compound & system & method & remark & result \\
\hline
attack of HF(aq) that breaks the Si–N bond of Si(NH$_{2}$)$_{3}$-NH$_{2}$ (a cluster representing silicon nitride) & 3 added explicit waters, c(etchant) = 1 mol/L, along the associative path & LC-ωPBE-D3(BJ)/SMD//B3LYP-D4 & this method missed its lab check; the change with temperature is unreliable; ωB97M-V's Si-N barriers are far below those from measured etch rates & log10 of the Eyring rate per bond in s⁻¹ (80 °C, 1 mol/L of etchant) 9.6 \\
aqueous cleavage of the Si-H bond of Si(OSiH3)2(SiH3)-H (a cluster model of silicon's native oxide) by F⁻ & 3 added explicit waters, c(etchant) = 1 mol/L, along the associative path & DLPNO-CCSD(T)/CBS//B3LYP-D4 plus ωB97M-V/SMD solvation & this method missed its lab check; the change with temperature is unreliable & log10 of the Eyring rate per bond in s⁻¹ (80 °C, 1 mol/L of etchant) -1.2 \\
aqueous-phase Si–N bond scission by HF + H$_{3}$O⁺ in the SiBN model cluster Si(OH)$_{3}$-NHBH$_{2}$ & associative reaction path, 1 M etchant as a preformed complex, 3 added explicit waters & r2SCAN-D4/SMD//B3LYP-D4 & this method missed its lab check; the change with temperature is unreliable; ωB97M-V's Si-N barriers are far below those from measured etch rates & log10 of the Eyring rate per bond in s⁻¹ (80 °C, 1 mol/L of preassociated etchant) 2.7 \\
reaction of the HF$_{2}$⁻ anion with Si(OH)$_{3}$–OSi(OH)F$_{2}$ (model compound for SiO$_{2}$) that cleaves the Si–O linkage in water & 3 added explicit waters, c(etchant) = 1 mol/L, along the associative path & LC-ωPBE-D3(BJ)/SMD//B3LYP-D4 & this method missed its lab check; the change with temperature is unreliable & log10 of the Eyring rate per bond in s⁻¹ (80 °C, 1 mol/L of etchant) 5.3 \\
Mo–O bond cleavage in MoO$_{2}$(OH)-OMoO$_{2}$OH (MoO$_{3}$ cluster model) by two HF molecules in aqueous solution & via initial addition of the incoming ligand to the metal, 1 M etchant as a preformed complex, 3 added explicit waters & PBE0-D3(BJ)/SMD//B3LYP-D4 & this method missed its lab check; the change with temperature is unreliable; the metal has fewer neighbors than in many solids, so may react far more easily than its film; the metal may hold too few waters; ωB97M-V's barriers on metals are below measured ones; forms with a further bridge, which can be much lower, were left out & log10 of the Eyring rate per bond in s⁻¹ (80 °C, 1 mol/L of preassociated etchant) 6.9 \\
aqueous cleavage of the Si-O bond of Si(SiH3)3-OH (a cluster model of silicon) by HF with H3O⁺ & direct mechanism with no adduct intermediate, 3 additional explicit waters, preformed etchant complex at 1 mol/L & r2SCAN-D4/SMD//B3LYP-D4 & this method missed its lab check; the change with temperature is unreliable & log10 of the Eyring rate per bond in s⁻¹ (80 °C, 1 mol/L of preassociated etchant) 3.7 \\
HF$_{2}$⁻-induced rupture of the Si–Si bond in the model silicon cluster SiH$_{3}$-SiH$_{3}$ in water & 3 added explicit waters, c(etchant) = 1 mol/L, along the associative path & PBE0-D3(BJ)/SMD//B3LYP-D4 & this method missed its lab check; the change with temperature is unreliable & log10 of the Eyring rate per bond in s⁻¹ (80 °C, 1 mol/L of etchant) -3.2 \\
acid hydrolysis of the Si-N bond in the silicon oxynitride cluster model Si(OSiH$_{3}$)(NH$_{2}$)$_{2}$-NHSiH$_{3}$ by aqueous H$_{3}$O⁺ & 3 added explicit waters, c(etchant) = 1 mol/L, along the associative path & LC-ωPBE-D3(BJ)/SMD//B3LYP-D4 & this method missed its lab check; the change with temperature is unreliable; probably overstates the barrier, as another protonated group would leave first; ωB97M-V's Si-N barriers are far below those from measured etch rates & log10 of the Eyring rate per bond in s⁻¹ (80 °C, 1 mol/L of etchant) 6.2; log10 of the Eyring rate per bond in s⁻¹ (160 °C, 1 mol/L of etchant) 7.0 \\
aqueous-phase oxidation of Ge(SiH$_{3}$)(OH)$_{2}$-SiH$_{3}$ (a model cluster for SiGe) with H$_{2}$O$_{2}$ at the Ge-Si bond & 2 additional explicit water molecules, 1 M etchant, stepwise oxidation & PBE0-D3(BJ)/SMD//B3LYP-D4 & this method missed its lab check; the change with temperature is unreliable; ωB97M-V's barriers for Ge and SiGe are far above those from measured etch rates & log10 of the Eyring rate per bond in s⁻¹ (80 °C, 1 mol/L of etchant) -0.4 \\
hydrolytic P–O scission by H$_{3}$O⁺(aq) in PO(OH)$_{2}$-OSi(OH)$_{3}$ (PSG cluster model) & 3 added explicit waters, c(etchant) = 1 mol/L, along the associative path & PBE0-D3(BJ)/SMD//B3LYP-D4 & this method missed its lab check; the change with temperature is unreliable; probably too high, as the hydronium must stay beside the bond & log10 of the Eyring rate per bond in s⁻¹ (80 °C, 1 mol/L of etchant) -6.4; log10 of the Eyring rate per bond in s⁻¹ (160 °C, 1 mol/L of etchant) -5.0 \\
the aqueous oxidation of the Si-Si bond of SiH(SiH3)2-SiH3 (a cluster model of silicon) by HO2⁻ & 3 further explicit waters, etchant at 1 mol/L, multistep oxidation & LC-ωPBE-D3(BJ)/SMD//B3LYP-D4 & this method missed its lab check; the change with temperature is unreliable & log10 of the Eyring rate per bond in s⁻¹ (80 °C, 1 mol/L of etchant) 2.2 \\
the aqueous cleavage of the Si-N bond of Si(CH3)(OH)2-NHSiH3 (a cluster model of SiCN) by HF2⁻ & 3 further explicit waters, etchant at 1 mol/L, associative path & PBE0-D3(BJ)/SMD//B3LYP-D4 & this method missed its lab check; the change with temperature is unreliable; ωB97M-V's Si-N barriers are far below those from measured etch rates & log10 of the Eyring rate per bond in s⁻¹ (80 °C, 1 mol/L of etchant) 1.1 \\
F⁻-assisted Si–O hydrolysis step in the aqueous etching of SiO$_{2}$ (modeled by the SiF$_{3}$-OSiH$_{3}$ cluster) & 3 added explicit waters, c(etchant) = 1 mol/L, along the associative path & LC-ωPBE-D3(BJ)/SMD//B3LYP-D4 & this method missed its lab check; the change with temperature is unreliable & log10 of the Eyring rate per bond in s⁻¹ (80 °C, 1 mol/L of etchant) 4.4 \\
oxidation of the Ge–Ge bond in the germanium cluster model GeHF$_{2}$–GeH$_{3}$ by HO$_{2}$⁻ in aqueous solution & 3 additional explicit water molecules, 1 M etchant, stepwise oxidation & PBE0-D3(BJ)/SMD//B3LYP-D4 & this method missed its lab check; the change with temperature is unreliable; ωB97M-V's barriers for Ge and SiGe are far above those from measured etch rates & log10 of the Eyring rate per bond in s⁻¹ (80 °C, 1 mol/L of etchant) 1.1 \\
scission of the Si-N bond of Si(NH$_{2}$)$_{2}$F-NHSiH$_{3}$ (a Si3N4 model cluster) by HF$_{2}$⁻ in aqueous solution & 1 further explicit water, etchant at 1 mol/L, associative path & ωB97M-V/C-PCM//B3LYP-D4 & this method missed its lab check; the change with temperature is unreliable; probably overstates the barrier, as another protonated group would leave first; with so few waters the separated reactants lie too high, so the etchant seems too reactive; ωB97M-V's Si-N barriers are far below those from measured etch rates & log10 of the Eyring rate per bond in s⁻¹ (80 °C, 1 mol/L of etchant) 4.8 \\
the aqueous cleavage of the Si-O bond of SiH2(OSiH3)-OSiH3 (a cluster model of hydrogen silsesquioxane) by acid hydrolysis with H3O⁺ & 3 further explicit waters, etchant at 1 mol/L, associative path & r2SCAN-D4/SMD//B3LYP-D4 & this method missed its lab check; the change with temperature is unreliable; probably too high, as the hydronium must stay beside the bond & log10 of the Eyring rate per bond in s⁻¹ (80 °C, 1 mol/L of etchant) -0.2; log10 of the Eyring rate per bond in s⁻¹ (160 °C, 1 mol/L of etchant) 0.4 \\